Within DFT-r2SCAN, LaYCo8B2 [P6/mmm] is found to have an EFG tensor eigenvalue V_zz for La of 6.67 ×10²¹ V/m², a η_Q(La) of 0.00, an absolute value of eQV_zz/h at the lanthanum nucleus of 33.2 MHz, a frequency of the uppermost La NQR line of 7.11 MHz, an EFG tensor eigenvalue V_zz for Y of 8.99 ×10²¹ V/m² and a η_Q(Y) of 0.00.
Within DFT-r2SCAN, Sc5Si2Bi [I4/mcm, No. 140] is found to have an EFG tensor eigenvalue V_zz for Si of 2.54 ×10²¹ V/m², a η_Q(Si) of 0.19, an EFG tensor eigenvalue V_zz for Bi of 10.1 ×10²¹ V/m², a η_Q(Bi) of 0.00, an absolute value of eQV_zz/h at the bismuth nucleus of 103 MHz and a frequency of the uppermost Bi NQR line of 17.2 MHz.
Sr2Cu9Al [Cmmm, No. 65] was studied in DFT-r2SCAN, where its EFG tensor eigenvalue V_zz for Sr equals 6.81 ×10²¹ V/m², its η_Q(Sr) equals 0.12, its absolute value of eQV_zz/h at the strontium nucleus equals 50.2 MHz, its frequency of the uppermost Sr NQR line equals 8.36 MHz, its EFG tensor eigenvalue V_zz for Al equals 1.46 ×10²¹ V/m² and its η_Q(Al) equals 0.19.
Within DFT-r2SCAN, Cu2AuZn2 [C2/m] is found to have an EFG tensor eigenvalue V_zz for Cu of -1.26 ×10²¹ V/m², a η_Q(Cu) of 0.50, an absolute value of eQV_zz/h at the copper nucleus of 6.73 MHz, a frequency of the uppermost Cu NQR line of 3.50 MHz, an EFG tensor eigenvalue V_zz for Zn of 1.85 ×10²¹ V/m² and a η_Q(Zn) of 0.73.
Within DFT-r2SCAN, Rh2CdGa [P4/mmm] is found to have an EFG tensor eigenvalue V_zz for Rh of 0.97 ×10²¹ V/m², a η_Q(Rh) of 0.00, an EFG tensor eigenvalue V_zz for Cd of 1.57 ×10²¹ V/m², a η_Q(Cd) of 0.00, an EFG tensor eigenvalue V_zz for Ga of -1.21 ×10²¹ V/m² and a η_Q(Ga) of 0.00.
YGaTe2 [R-3m, No. 166] was studied in r2SCAN+rVV10, where its EFG tensor eigenvalue V_zz for Te equals 3.42 ×10²¹ V/m² and its η_Q(Te) equals 0.00.
Within r2SCAN+rVV10, BiCuSe3 [C2/m] is found to have an EFG tensor eigenvalue V_zz for Bi of -13.9 ×10²¹ V/m², a η_Q(Bi) of 0.91, an absolute value of eQV_zz/h at the bismuth nucleus of 142 MHz, a frequency of the uppermost Bi NQR line of 22.0 MHz, an EFG tensor eigenvalue V_zz for Cu of -2.82 ×10²¹ V/m² and a η_Q(Cu) of 0.29.
Within DFT-r2SCAN, Na2LiUSe4 [Fmmm, No. 69] is found to have an EFG tensor eigenvalue V_zz for Li of 0.035 ×10²¹ V/m², a η_Q(Li) of 0.47, an absolute value of eQV_zz/h at the lithium nucleus of 0.034 MHz and a frequency of the uppermost Li NQR line of 0.018 MHz.
K3TlBr6 [P2_1/c, No. 14] was studied in r2SCAN+rVV10, where its EFG tensor eigenvalue V_zz for Tl equals 4.42 ×10²¹ V/m² and its η_Q(Tl) equals 0.42.
Zr3CoIr [C2/m] was studied in DFT-r2SCAN, where its EFG tensor eigenvalue V_zz for Co equals 4.66 ×10²¹ V/m², its η_Q(Co) equals 0.27, its absolute value of eQV_zz/h at the cobalt nucleus equals 47.4 MHz and its frequency of the uppermost Co NQR line equals 10.1 MHz.
ordered TlMg0.5Cd0.5Br3 [R-3, No. 148] was studied in r2SCAN+rVV10, where its EFG tensor eigenvalue V_zz for Tl equals 7.61 ×10²¹ V/m², its η_Q(Tl) equals 0.00, its EFG tensor eigenvalue V_zz for Mg equals 0.15 ×10²¹ V/m², its η_Q(Mg) equals 0.00, its absolute value of eQV_zz/h at the magnesium nucleus equals 0.719 MHz and its frequency of the uppermost Mg NQR line equals 0.216 MHz.
BiTiWO6 [C2, No. 5] was studied in r2SCAN+U, where its EFG tensor eigenvalue V_zz for Bi equals -7.05 ×10²¹ V/m², its η_Q(Bi) equals 0.37, its absolute value of eQV_zz/h at the bismuth nucleus equals 71.9 MHz and its frequency of the uppermost Bi NQR line equals 11.8 MHz.